Calculated properties

With r2SCAN+rVV10, we obtain for Hf4Al2CF (space group P-3m1) (remark: doubtful: it includes the strain energy of another functional's geometry) a formation energy of -0.86 eV/atom.